| Formula | Case | Functional | Remark | Result |
|---|---|---|---|---|
| clean amorphous Al₂O₃ | bis(ethylcyclopentadienyl)ruthenium adsorbed on a full inhibitor layer of aniline (bound by aniline → C6H6N* + H*; 2.7 per nm²), less one molecule per cell,, surface cell area 1.11 nm² | ωB97M-V//r²SCAN+rVV10 | not checked against measurements; crowded by its periodic images; one patch of a glass that a learned potential made | molecular adsorption energy (negative if bound) -1.53 eV |
| clean Cu(111) | bis(hexafluoroacetylacetonato)copper adsorbed on a full inhibitor layer of aniline (bound by aniline → C6H6N* + ½ H2; 5.4 per nm²), surface cell area 1.48 nm² | transition-state theory on r²SCAN+rVV10 | not checked against measurements; crowded by its periodic images; with estimated vibrations | Arrhenius activation energy of molecular desorption (250 °C) 0.92 eV; log10 of the prefactor of molecular desorption in s⁻¹ (250 °C) 18.8; log10 of the rate constant of molecular desorption in s⁻¹ (150 °C) 7.8; log10 of the rate constant of molecular desorption in s⁻¹ (250 °C) 9.9; log10 of the rate constant of molecular desorption in s⁻¹ (350 °C) 11.3 |
| bare Co(0001) | reaction [C3H9O3Si]* + MoCl5 → Cl* + [C3H9O3Si]MoCl4* at a full inhibitor layer of trimethoxy(propyl)silane (bound by Si(nPr)(OMe)3 → SiC6H15O3* + ½ H2; 1.4 per nm²), less one molecule per cell,, 1.47 nm² cell | optB88-vdW//r²SCAN+rVV10 | not checked against measurements; its electronic state is in doubt; other bonds change too | reaction energy (from the separated reactants to the adsorbed products) -5.07 eV |
| clean Ru(0001) | reaction Al(iBu)3 → Al(iBu)2* + iBu* (Al(iBu)3 = triisobutylaluminium) at a full inhibitor layer of (dimethylamino)trimethylsilane (bound by SiMe3(NMe2) → SiC5H14N* + ½ H2; 1.9 per nm²), less one molecule per cell,, 1.57 nm² surface unit cell, gas-phase pressure of 10 Pa | transition-state theory on r²SCAN+rVV10 | not checked against measurements; from a constrained structure, not a true saddle; with estimated vibrations | log10 of the net rate per site in s⁻¹, ignoring competing reactions (150 °C) 4.3; log10 of the net rate per site in s⁻¹, ignoring competing reactions (250 °C) 4.2; log10 of the net rate per site in s⁻¹, ignoring competing reactions (350 °C) 4.1 |
| bare C54-TiSi₂(001) slab | reaction Hf(MeCp)2Me(OMe) → Hf(MeCp)2(OMe)* + Me* (Hf(MeCp)2Me(OMe) = methoxo(methyl)bis(methylcyclopentadienyl)hafnium), surface cell area 1.57 nm² | r²SCAN+rVV10 | not checked against measurements; other bonds change too; the slab has a lower form | reaction energy (from the separated reactants to the adsorbed products) -2.63 eV |
| clean W(110) | reaction [C7H17NO2Si]H* + Hf(NMe2)4 → [C7H17NO2Si]Hf(NMe2)3* + HNMe2 (Hf(NMe2)4 = tetrakis(dimethylamido)hafnium) at a full inhibitor layer of (3-aminopropyl)triethoxysilane (bound by APTES → SiC7H18NO2* + C2H5O*; 1.3 per nm²), surface cell area 1.48 nm² | r²SCAN+rVV10 | not checked against measurements; the reference layer relaxed to a lower form | transition-state energy (relative to the separated reactants) 0.15 eV; activation barrier (from the adsorbed state) 0.87 eV; reaction energy (from the separated reactants to the adsorbed products) -0.42 eV; reaction energy (from the separated reactants to the separated products) 0.26 eV |
| methyl-terminated amorphous SiO₂ with residual OH (2.8 Si-CH₃ and 1.4 OH per nm²), a model of SiOCH | reaction Ru(acac)2(CO)2 → Ru(acac)2(CO)* + CO (Ru(acac)2(CO)2 = bis(acetylacetonato)dicarbonylruthenium) at a full inhibitor layer of acetic acid (bound by AcOH + OH* → C2H3O2* + H2O; 0.7 per nm²), 1.45 nm² surface unit cell, gas-phase pressure of 10 Pa | transition-state theory on r²SCAN+rVV10 | not checked against measurements; crowded by its periodic images; one patch of a glass that a learned potential made; the slab may have a lower form; with estimated vibrations | log10 of the net rate per site in s⁻¹, ignoring competing reactions (150 °C) -19.1; log10 of the net rate per site in s⁻¹, ignoring competing reactions (250 °C) -16.1; log10 of the net rate per site in s⁻¹, ignoring competing reactions (350 °C) -14.0 |
| amorphous HfO₂ with 6.7 OH/nm² | reaction O-H* + HfCpCl3 → O-HfCl3* + CpH (HfCpCl3 = trichloro(cyclopentadienyl)hafnium) at a full inhibitor layer of acetylacetone (enol) (bound by Hacac + OH* → C5H7O2* + H2O; 3.3 per nm²), less one molecule per cell,, 1.19 nm² surface unit cell, gas-phase pressure of 10 Pa | transition-state theory on ωB97M-V//r²SCAN+rVV10 | not checked against measurements; one patch of a glass that a learned potential made; with estimated vibrations | log10 of the net rate per site in s⁻¹, ignoring competing reactions (150 °C) -12.7; log10 of the net rate per site in s⁻¹, ignoring competing reactions (250 °C) -10.6; log10 of the net rate per site in s⁻¹, ignoring competing reactions (350 °C) -9.2 |
| native oxide of Co metal (wurtzite CoO(0001) model, 5.7 bridging OH groups per nm²) | reaction MoO2Cl2 → MoO2Cl* + Cl* at a full inhibitor layer of aniline (bound by aniline + OH* → C6H6N* + H2O; 3.6 per nm²), less one molecule per cell,, 1.40 nm² surface unit cell, gas-phase pressure of 10 Pa | transition-state theory on optB88-vdW//r²SCAN+rVV10 | not checked against measurements; from a constrained structure, not a true saddle; its electronic state is in doubt; the constraint may raise the top; this method nearly closes the oxide's gap; with estimated vibrations | Arrhenius activation energy of the reaction from the adsorbed state (400 °C) 0.21 eV; log10 of the rate constant of the reaction from the adsorbed state in s⁻¹ (400 °C) 11.6; log10 of the reaction probability per collision (400 °C) 0.0 |
| hydrogen-terminated silicon (110) surface with one H atom on each topmost Si | tetrakis(ethylmethylamido)hafnium adsorbed, surface cell area 1.25 nm² | transition-state theory on r²SCAN+rVV10 | not checked against measurements; crowded by its periodic images | Arrhenius activation energy of molecular desorption (250 °C) 0.62 eV; log10 of the prefactor of molecular desorption in s⁻¹ (250 °C) 18.9; log10 of the rate constant of molecular desorption in s⁻¹ (150 °C) 11.5; log10 of the rate constant of molecular desorption in s⁻¹ (250 °C) 13.0 |
| β-Si₃N₄(0001) terminated with 6.0 Cl/nm² and 6.0 NH/nm² | reaction Cl* + Hf(NMe2)4 → NMe2* + HfCl(NMe2)3 (Hf(NMe2)4 = tetrakis(dimethylamido)hafnium), surface cell area 1.50 nm² | rev-vdW-DF2//r²SCAN+rVV10 | not checked against measurements | reaction energy (from the separated reactants to the adsorbed products) -1.26 eV; reaction energy (from the separated reactants to the separated products) -0.76 eV; desorption energy of the gaseous product 0.50 eV |
| hydroxylated wurtzite ZnO(0001), with 5.6 bridging OH per nm² | reaction MoCl5 → MoCl4* + Cl* at a full inhibitor layer of (dimethylamino)trimethylsilane (bound by SiMe3(NMe2) + H* → SiC3H9* + C2H7N; 2.8 per nm²), 1.44 nm² cell | HSE06-D3(BJ)//r²SCAN+rVV10 | not checked against measurements; the polar slab has an unscreened field; the top may be a constrained point on the way into the layer | transition-state energy (relative to the separated reactants) 0.16 eV; shift of the transition-state energy by the inhibitor (inhibited less uninhibited surface, each at its best site) 4.86 eV |
| amorphous Ta2O5 with 4.7 OH per nm² | tricarbonyl(trimethylenemethane)ruthenium adsorbed on a full inhibitor layer of butylphosphonic acid (bound by BuPO3H2 + OH* → PC4H10O3* + H2O; 4.7 per nm²), less one molecule per cell,, 1.27 nm² cell | r²SCAN+rVV10 | one patch of a glass that a learned potential made; the reference layer relaxed to a lower form; the slab has a lower form | shortest distance from the molecule's O to an inhibitor's H 2.14 Å; height of the precursor's Ru above the undisturbed layer's top heavy atom 0.3 Å; net Bader charge of the adsorbed molecule 0.00 e |
| a-MoO₃ with 4.1 OH/nm² (Mo native oxide model) | reaction O-H* + Ru(tmm)(CO)3 → O-Ru(CO)3(tmm·H)* (Ru(tmm)(CO)3 = tricarbonyl(trimethylenemethane)ruthenium) at a full inhibitor layer of aniline (bound by aniline + OH* → C6H6N* + H2O; 2.7 per nm²), surface cell area 1.46 nm² | optB88-vdW//r²SCAN+rVV10 | not checked against measurements; a surface atom is drawn up, over an unknown barrier; from a constrained structure, not a true saddle; one patch of a glass that a learned potential made | transition-state energy (relative to the separated reactants) 0.36 eV; activation barrier (from the adsorbed state) 1.39 eV; shift of the transition-state energy by the inhibitor (inhibited less uninhibited surface, each at its best site) 0.36 eV |
| bare (100) face of TiN | reaction [C7H8N]* + MoCl5 → Cl* + [C7H8N]MoCl4 at a full inhibitor layer of p-toluidine (bound by toluidine → C7H8N* + ½ H2; 5.6 per nm²), surface cell area 1.78 nm² | optB88-vdW//r²SCAN+rVV10 | not checked against measurements; from a constrained structure, not a true saddle | transition-state energy (relative to the separated reactants) 6.89 eV |
| Si₀.₅Ge₀.₅(100) whose mixed Si-Ge dimers bear OH on Si and H on Ge, on alternating sides of the row | reaction Ge-H* + MoOCl4 → Ge-(MoOCl4·H)*, surface cell area 1.22 nm² | r²SCAN+rVV10 | one random arrangement of the alloy | H-Mo distance at the transition state (a bond that the reaction forms) 1.75 Å; O-Ge distance at the transition state (a bond that the reaction forms) 2.04 Å; Ge-H distance at the transition state (a bond that the reaction breaks) 1.89 Å; lower bound on the transition state's imaginary frequency 179 cm-1 |
| amorphous WO3 with 4.1 OH per nm² (a model of tungsten's native oxide), carrying the product of O-H* + Mo(MeCp)(CO)2(NO) → O-Mo(CO)2(NO)* + MeCpH | H2 adsorbed, 1.46 nm² cell | HSE06-D3(BJ)//r²SCAN+rVV10 | not checked against measurements; includes a rearrangement of the surface; one patch of a glass that a learned potential made; the precursor's own reaction is doubtful | molecular adsorption energy (negative if bound) -0.41 eV |
| GaN(0001) with a mixed 3:1 OH:H₂O termination, one group on every top Ga atom | reaction O-H* + Hf(NMe2)4 → O-Hf(NMe2)3* + HNMe2 (with further changes of bonds; Hf(NMe2)4 = tetrakis(dimethylamido)hafnium), surface cell area 1.05 nm² | r²SCAN+rVV10 | this method missed its lab check on barriers; a lower path may exist; a lower, reacted state exists; the polar slab has an unscreened field; the slab has a lower form | activation barrier (from the adsorbed state) 0.29 eV |
| amorphous Si₂N₂O with surface coverages of 1.7 nm⁻² for NH₂, 3.4 nm⁻² for OH and 3.4 nm⁻² for NH | reaction O-H* + MoCl5 → O-MoCl4* + HCl, 1.18 nm² surface unit cell, gas-phase pressure of 10 Pa | transition-state theory on optB88-vdW//r²SCAN+rVV10 | r2SCAN+rVV10 missed its lab check on sticking probabilities; includes a surface proton's move; its edge-sharing tetrahedra may be unusually reactive; one patch of a glass that a learned potential made; the products lie above the transition state; the saddle may be that of another motion; the slab has a lower form | log10 of the net rate per site in s⁻¹, ignoring competing reactions (150 °C) 1.5; log10 of the net rate per site in s⁻¹, ignoring competing reactions (250 °C) 3.7; log10 of the net rate per site in s⁻¹, ignoring competing reactions (350 °C) 4.1; log10 of the net rate per site in s⁻¹, ignoring competing reactions (450 °C) 4.1 |
| clean Mo(110) | reaction [C6H5N]H* + Al(iBu)3 → [C6H5N]Al(iBu)2* + isobutane (Al(iBu)3 = triisobutylaluminium) at a full inhibitor layer of aniline (bound by aniline → C6H6N* + ½ H2; 2.6 per nm²), surface cell area 1.54 nm² | r²SCAN+rVV10 | - | reacting H-C distance at the transition state 1.41 Å; reacting Al-N distance at the transition state 3.11 Å; reacting N-H distance at the transition state 1.38 Å; reacting Al-C distance at the transition state 2.21 Å |
| clean Pt(111) | tetrakis(dimethylamido)hafnium adsorbed on a full inhibitor layer of butanal (bound by butanal → C4H7O* + ½ H2; 5.4 per nm²), surface cell area 1.67 nm² | transition-state theory on r²SCAN+rVV10 | not checked against measurements; the reference layer relaxed to a lower form; with estimated vibrations | log10 of the rate constant of molecular desorption in s⁻¹ (150 °C) 12.9 |
| Si0.5Ge0.5(100)-(2×1), with one H on each dimer atom versus methylated amorphous SiO2 (a model of SiOCH), with 2.8 Si-CH3 and 1.4 OH per nm² | initial uptake of tricarbonyl(2,3-dimethylbutadiene)ruthenium with no inhibitor, under 10 Pa of precursor | transition-state theory on optB88-vdW//r²SCAN+rVV10 (no better than guessing on published processes) | r2SCAN+rVV10 missed its lab check on sticking probabilities; first steps on ideal surfaces, not a film's selectivity; one patch of a glass that a learned potential made; the limits are for a further step that takes 1 s or no time; the slab may have a lower form; this approach missed its lab check on selectivity; uptake on H-terminated SiGe may be too low; uptake on SiOCH may be too low | lower limit of log10 of the uptake rate on H-terminated SiGe over that on SiOCH (250 °C) -2.8; lower limit of log10 of the uptake rate on H-terminated SiGe over that on SiOCH (350 °C) -2.0; upper limit of log10 of the uptake rate on H-terminated SiGe over that on SiOCH (250 °C) -1.0; upper limit of log10 of the uptake rate on H-terminated SiGe over that on SiOCH (350 °C) 0.5 |
| bare c-TaN(100) (distorted) | tricarbonyl(1,3-cyclohexadiene)ruthenium adsorbed, surface cell area 1.54 nm² | r²SCAN+rVV10 | a structure isn't fully relaxed; the ideal slab's distortion is peculiar to this cell | shortest distance from the molecule's C to the surface's Ta 2.04 Å; shortest distance from the molecule's O to the surface's Ta 2.12 Å; elongation of the molecule's most stretched C-O bond on adsorption 12 %; net Bader charge of the adsorbed molecule -2.31 e |
| clean Ta(110) | reaction Ru(EtCp)2 → Ru(EtCp)* + EtCp* (Ru(EtCp)2 = bis(ethylcyclopentadienyl)ruthenium), surface cell area 1.23 nm² | RPBE//r²SCAN+rVV10 | r2SCAN+rVV10 missed its lab check on barriers; a higher saddle may lie on the way; the adsorbed molecule has a nearly broken bond | activation barrier (from the adsorbed state) 0.48 eV |